- Zn₅HgS₄Se₂ [P1], neutral antisite S on the Se sublattice (next to 4 Zn), 24-atom simulation cell, with respect to the elemental phases: DFT (LDA) (remark: doubtful: it includes the strain energy of another functional's geometry) formation energy -0.24 eV
- MgCd2Se2Te [P3m1], neutral H interstitial, 24-atom cell, from the pure elements: PET-OMAD-S (machine-learned potential) formation energy 1.23 eV